[rev-vdW-DF2] Si2 on the Al/Rh-terminated (110) surface of RhAl (remark: an adsorbate's atoms are at most weakly bonded to each other): shortest bond from adsorbate Si to surface Rh = 2.43 Å, shortest bond from adsorbate Si to surface Al = 2.44 Å, Si-Si bond length within the adsorbate = 2.59 Å
[vdW-DF2] SiH3 adsorbed on bare Rh(111), coverage 1.01 per nm², reacted: split into SiH (on Rh) and 2 × H (on Rh), 2 Si-H bonds opened: shortest bond from adsorbate Si to surface Rh = 2.33 Å
[rev-vdW-DF2] cyclo[CH(SiCl2)CHCHCHCH]/RhSi(011) (MnP type, Si termination, axes b < a < c): shortest bond from adsorbate Si to surface Rh = 2.34 Å, shortest bond from adsorbate C to surface Si = 1.94 Å, shortest bond from adsorbate C to surface Rh = 2.41 Å, longest Cl-Si bond length within the adsorbate = 2.14 Å, Si-C bond length within the adsorbate = 1.89 Å, longest C-C bond length within the adsorbate = 1.56 Å